First-principles data

We ran RPBE on rescaled r2SCAN geometries on the F-F pair (F off-centre on a vacant Ru site) in Ru [P63/mmc] (96-site supercell, 3.73 Å apart, on lattice sites 3.79 Å apart, sharing no host neighbours, each F beside 3 Ru) (remark: the same calculation in r2SCAN missed its lab check on indium's pairs in Cu and Ag; may include binding to the vacancy beside F) and found that its binding energy (positive if they attract) is 0.002 eV.

We ran r2SCAN on the interstitial N-N pair in Mo [Im-3m] (108-site supercell, 2.49 Å apart, sharing 1 host neighbour, each N beside 4 Mo) (remark: not checked against measurements; the interaction reaches far, so further shells and periodic images may matter) and found that its binding energy (positive if they attract) is -0.513 eV.

We ran PBEsol on rescaled r2SCAN geometries on the Mg–Mg solute pair (both atoms on Cu lattice sites) in Cu [Fm-3m] (108-site supercell, 3.54 Å apart, on lattice sites 3.57 Å apart, sharing 4 host neighbours) (remark: the same calculation in r2SCAN missed its lab check on indium's pairs in Cu and Ag) and found that its binding energy (positive if they attract) is 0.030 eV.